Calculated properties

compound, space group, case, method, remark, top zone-centre optical mode [cm⁻¹]
Ti5Co, "P4/mmm, no. 123", -, r²SCAN, without LO-TO splitting, 297
Co2HfSi2, "I4/mmm, no. 139", -1% isotropic strain within the (110) plane, r²SCAN, without LO-TO splitting, 553
K2PtF4Cl2, "I4/mmm, no. 139", -, PBEsol, without LO-TO splitting, 562
YInV2O8, "I-4, no. 82", -, r²SCAN, without LO-TO splitting, 837
Hf2CrN3, "Immm, no. 71", -0.75% isotropic strain within the (001) plane, PBEsol, without LO-TO splitting, 647
Be5STe4, "R3m, no. 160", +2% isotropic strain within the (10-10) plane, SevenNet-l3i5 (machine-learned potential), without LO-TO splitting, 507
PdPbF6, R-3, -1% biaxial strain in the (0001) plane, PET-MAD-S 1.6+D3(BJ) (machine-learned potential), without LO-TO splitting, 564
Sc3TiIn4, "I4/mmm, no. 139", -, HSE06, without LO-TO splitting, 248